DFT results

adsorbed CH₃C(O)CHCCH on Mo(321) by rev-vdW-DF2 → shortest adsorbate-to-substrate C–Mo bond distance 2.19 Å, shortest adsorbate-to-substrate O–Mo bond distance 2.12 Å, longest carbon-carbon bond length in the adsorbate 1.49 Å, d(C–O) in the adsorbate 1.37 Å
surface-bound CH₂NC on (001)-oriented, Mo/N-terminated beta-phase Mo₂N by rev-vdW-DF2 (remark: the program warned about an electronic state) → shortest adsorbate-to-substrate C–Mo bond distance 2.06 Å, shortest adsorbate-to-substrate N–Mo bond distance 2.13 Å, length of the longest C-N bond within the adsorbed species 1.42 Å, length of the longest C-H bond within the adsorbed species 1.10 Å